First-principles data

In the lab, BN (F-43m) shows a C44 of 480 GPa (cubic). At the BEEF-vdW level, c-BN shows an elastic constant C33 of 780 GPa, an elastic constant C44 of 442 GPa and an elastic constant C66 of 442 GPa.